Computed values

Compound & Symmetry & System & Functional & Remark & Result \\
\hline
O vacancy next to 2 substitutional N on 2 neighboring O sites, near the interface of amorphous Al$_{2}$O$_{3}$ on amorphous InGa$_{3}$Zn$_{2}$O$_{8}$ & - & 0.3 Å into the amorphous InGa3Zn2O8 from interface 1 & r²SCAN & one site in one model; involves a charge at which two N have bonded as N2 or its anion; includes a wider rearrangement of the stack; the same calculation in HSE06 missed its lab check & transition level above valence band of amorphous InGa3Zn2O8 (+5/+3) 1.11 eV \\
GaAl3P4 & P-43m & interstitial Co, an ordered alloy, in the growth that favours it most, with chemical potentials relative to the elements of -0.33 eV for Co & r2SCAN with HSE06 band edges & a lower state may be missing; not checked against measurements & formation energy with Fermi level at valence band top (charge +2) 0.73 eV; formation energy with Fermi level at valence band top (charge +1) 0.66 eV; formation energy with Fermi level at valence band top (charge 0) 2.35 eV; formation energy with Fermi level at valence band top (charge -1) 4.36 eV; formation energy with Fermi level in mid gap 1.81 eV \\
MoCl$_{4}$(a) → MoCl$_{3}$(a) + Cl(a) on the Mo(321) surface with a preadsorbed silicon density of 5.4 atoms/nm² & - & 1.11 nm² cell & harmonic transition-state theory on r2SCAN+rVV10//rev-vdW-DF2 & the same calculation in rev-vdW-DF2 missed its lab check on clean surfaces' barriers; it may split as it lands; may be too fast, as any rise to the separated fragments isn't counted & log10 of the forward rate constant in s⁻¹ (200 °C) 12.3; log10 of the forward rate constant in s⁻¹ (300 °C) 12.4; log10 of the forward rate constant in s⁻¹ (400 °C) 12.4 \\
InP & F$\bar{4}$3m, cubic & P-site Ga in the core of the 30° P-core Shockley partial, Burgers vector 1/6⟨112⟩, line along ⟨110⟩, glide plane (111), core structure: glide set, with its core atoms paired along the line, one defect per 16.7 Å of line & HSE06 on r2SCAN geometries & the same calculation in r2SCAN missed its lab check in Si & binding energy to the dislocation (positive if they attract, Fermi level 0.55 eV above the valence band) 1.41 eV; binding energy to the dislocation (positive if they attract, Fermi level 1.29 eV above the valence band) 1.25 eV \\
a-InGaZnO (In:Ga:Zn = 1:4:1) & - & O atom (bonded to 1 In, 1 Ga and 2 Zn; 3.32 Å from the defect) at an O vacancy holding one H (charge -1; as H on metal; the missing O was bonded to 2 Ga; nearest metals Ga at 1.9 Å, Ga at 2.3 Å, Zn at 2.6 Å, Ga at 2.9 Å and Zn at 3.0 Å) & r²SCAN & such values missed their lab check; a learned potential made the glass; metals trap two of the electrons, and in HSE06 such forms are almost never as stable as charge +1; the sign means little, as η is near 1 & quadrupole coupling C_Q of ¹⁷O -2.23 MHz; field-gradient asymmetry η 0.99 \\
product complex of the gas-phase ligand exchange Hf(N(CH3)2)4 + SiH(CH3)3 → HfH(N(CH3)2)3 + Si(CH3)3(N(CH3)2) & - & singlet & ωB97X-D3(BJ) & - & entropy at 298 K and 1 bar relative to the separated reactants -207.8 J/(mol K); total Hirshfeld charge on the first reactant's atoms 0.02 e \\
hydroxylated α-Al2O3(1-102), with 4.1 terminal OH and 4.1 bridging OH per nm² & - & recoil ejection of Al(OH) from the surface, kick along the outward normal to the group Al(OH) as a whole, which has 5 Al-O bonds to the surface and whose Al lies 2.26 Å below the highest atom, 1.22 nm² cell at 0 K & r2SCAN molecular dynamics & not checked against measurements & outward kinetic energy left to the Al(OH) once it has escaped (estimated after a recoil of 20.88 eV) 1.87 eV; outward kinetic energy left to the Al(OH) once it has escaped (estimated after a recoil of 22.17 eV) 4.40 eV \\
reactant complex of the gas-phase abstraction Ru(cymene)(chd) + CH3 → Ru(cyclo[CH2CHCHCHCHCH])(cymene) + CH4 & - & doublet; chd: 1,3-cyclohexadiene, cymene: p-cymene & ωB97X-D3(BJ) & - & C-H distance (bond that the reaction breaks) 1.10 Å; C-H Mayer bond order (bond that the reaction breaks) 0.93; C-H distance (bond that the reaction forms) 3.05 Å; C-H Mayer bond order (bond that the reaction forms) 0.00 \\
reaction SiF$_{2}$CH$_{3}$* → CH$_{3}$* + SiF$_{2}$* on Si/Ti-terminated C54-TiSi$_{2}$(131) (axes a < b < c) & - & - & rev-vdW-DF2 & this method missed its lab check & activation barrier from the adsorbed reactant 0.74 eV \\
gaseous TaF(OH) & - & name: fluoro(hydroxo)tantalum & G0W0@ωB97X-D3(BJ)//ωB97X-D3(BJ) & not checked against measurements; a ground state's spin is unsure & binding energy of occupied level 1 (counted from the highest, with levels of like energy grouped) 7.4 eV; binding energy of occupied level 2 (counted from the highest, with levels of like energy grouped) 8.4 eV; binding energy of occupied level 3 (counted from the highest, with levels of like energy grouped) 12.7 eV; binding energy of occupied level 4 (counted from the highest, with levels of like energy grouped) 14.6 eV; binding energy of occupied level 5 (counted from the highest, with levels of like energy grouped) 14.8 eV; binding energy of occupied level 6 (counted from the highest, with levels of like energy grouped) 18.1 eV \\
amorphous GaZnO_x (Ga/Zn = 5/1) & - & O atom (bonded to 3 Ga; 3.82 Å from the defect) at interstitial H (charge -1; as a hydroxyl; nearest metals Zn at 2.5 Å, Ga at 2.5 Å, Zn at 2.6 Å, Ga at 2.8 Å and Ga at 3.0 Å) & LAK on r2SCAN geometries & such values missed their lab check; a learned potential made the glass; metals trap two of the electrons & quadrupole coupling C_Q of ¹⁷O 5.98 MHz \\
the reaction Ni(dmap)2(g) + 3/2 [Al(CH3)2Cl]2(g) → NiAl(s) + 1/2 Al(dmap)(CH3)2(g) + 3/2 Al(dmap)Cl2(g) + 5 CH3(g) & - & dmap: 1-dimethylamino-2-propoxide & ωB97M(2) with measured sublimation enthalpies and rev-vdW-DF2's formation energy of the solid & the same calculation in ωB97M-V missed its lab check & reaction enthalpy at 298 K 5.87 eV \\
a shorted capacitor of wurtzite ZnO (0001) between Ti-ended TiC(111) electrodes & - & 8 cation planes thick, rock-salt TiC strained to fit the film, single domain & PBEsol on r2SCAN+rVV10 geometries & the same calculation in HSE06 missed its lab check; the electrode is strained by up to 5.7%; an interface reacted; sensitive to the k-mesh; a band edge is near the Fermi level in r2SCAN+rVV10, so carriers may spill into the film & electron barrier (interface that the polarization points away from) -1.35 eV; electron barrier (interface that the polarization points toward) 0.03 eV; hole barrier (interface that the polarization points away from) 2.05 eV; hole barrier (interface that the polarization points toward) 0.67 eV \\
Ta interstitial in a-Ta$_{40}$W$_{35}$Si$_{25}$ & - & relaxed from the largest voids, mean over sites & r²SCAN & a learned potential made the glass & Bader charge of Ta (at the easiest hop's saddle) 0.37 e; Bader volume of Ta (at the easiest hop's saddle) 15.8 Å³; magnetic moment of Ta (at the easiest hop's saddle) 0 μB; distance from Ta to its nearest atom (at the easiest hop's saddle) 2.46 Å \\
Co at the Rh(111)/Ti(0001) coincidence interface & - & one solute atom per 1.00 nm², matched at 16:13 surface cells, rotated by 13.9°, Ti strained by 1.6% and 1.6% & PBEsol & not checked against measurements; an idealized interface, with no sites tried inside the Ti; a lower structure may exist & segregation energy from a substitutional site in bulk Rh (negative if bound) (most stable site) -0.07 eV \\
amorphous La$_{2}$Si$_{2}$O$_{7}$ network & - & reaction Si-O + HCl → Si-Cl + H-O of one molecule with one Si-O bond, at one 1.6 Å bond picked for a low transition state, with the attacked Si bonded to 4 O, and the leaving O to 1 Si and 2 La at angles of 95° and 116° to the bond & PBE0-D3(BJ) on r2SCAN+rVV10 geometries & a learned potential made the glass; the molecule falls apart with no barrier; the attacked bond doesn't fully break & computed gap of the cell at Γ (in the product) 6.55 eV \\
substrate-free cubic CeO$_{2}$ film (Fm-3m fluorite phase, (100) orientation, 6 cation layers) & - & in-plane lattice relaxed, with areas as cut, bare & r2SCAN+rVV10 & this method missed its lab check & change from the bulk in the spacing between cation layers 1 and 2 (counted from the surface, mean of both faces) -0.6 %; change from the bulk in the spacing between cation layers 2 and 3 (counted from the surface, mean of both faces) 1.5 %; change from the bulk in the spacing between cation layers 3 and 4 (counted from the surface, mean of both faces) -0.4 % \\
zinc blende ZnO co-doped with 16.7% Li and 16.7% Ga on the cation sites & - & stress-free, one quasi-random Zn32Li8Ga8O48 cell & r2SCAN+rVV10 & - & effective coordination number of Zn 3.9; mean bond length of Zn 1.959 Å; effective coordination number of Ga 4.0; mean bond length of Ga 1.858 Å; effective coordination number of Li 3.8; mean bond length of Li 1.941 Å \\
Mo$_{2}$C & Pbcn, orthorhombic & Ag substitutional on C & RPBE on r2SCAN geometries & not checked against measurements & solution energy (against bulk Ag and diamond) 7.31 eV \\
Cl adsorbed on clean Ru(10$\bar{1}$0), coverage 13.1 nm⁻² & - & 0.92 nm² cell & r2SCAN+rVV10 & a rebuilt layer, which a real surface needn't reach; r2SCAN+rVV10's magnetism here may be an artefact; this method missed its lab check on level shifts & work function 6.30 eV; change in work function from the unmodified surface 1.44 eV \\
a-InGaZnO (In:Ga:Zn = 2:1:1) & - & O atom (neighbours Ga at 1.80 Å (which has 4 O), Ga at 1.89 Å (5 O), In at 2.13 Å (6 O); 3.46 Å from the defect) at an O vacancy holding one H (charge +1; as H on metal; the missing O was bonded to 1 In, 2 Ga and 1 Zn; nearest metals Ga at 1.8 Å, Zn at 1.8 Å, In at 2.2 Å, Ga at 2.9 Å and In at 3.7 Å) & HSE06 ΔSCF on r2SCAN geometries & not checked against measurements; a learned potential made the glass; without the cell's charged background, about 0.2 eV higher per unit of positive charge & core-level O 1s binding-energy shift (relative to its element's mean in the defect-free film) -0.31 eV \\
three-coordinated Si defect (2 × Si, 1 × O neighbors) near the interface of Si(001) with HfSiO$_{4}$ & - & 0.6 Å into the Si from interface 2, the lower (001) face of Si against HfSiO4, total charge 0, reaction: Si-H → H in one of that atom's back bonds & r2SCAN + harmonic transition-state theory & one path at one site in one model; only H's modes are counted, with one too many at the saddle; no tunnelling; the same calculation in HSE06 missed its lab check & kinetic isotope effect on the forward rate, hydrogen over deuterium (at 125 °C) 1.3; kinetic isotope effect on the forward rate, hydrogen over deuterium (at 400 °C) 1.1; kinetic isotope effect on the reverse rate, hydrogen over deuterium (at 125 °C) 1.1; kinetic isotope effect on the reverse rate, hydrogen over deuterium (at 400 °C) 1.0 \\
planar-constrained layered hexagonal phase of AlN with 4.17% of the cations replaced by Zn and 4.17% of the anions by O & - & stress-free, one quasi-random Al46Zn2N46O2 cell & r²SCAN & not checked against measurements & lattice constant a 3.297 Å; lattice constant c 4.160 Å \\
bilayer of α-In2Se3-type Al2Te3 (fourfold side down) in AbBcA BcCaB stacking & - & sites lettered from the bottom, anions in capitals & optB86b-vdW & not checked against measurements; rough, as the gap is nearly or fully closed & valence band maximum relative to the vacuum above -5.667 eV; conduction band minimum relative to the vacuum above -5.633 eV \\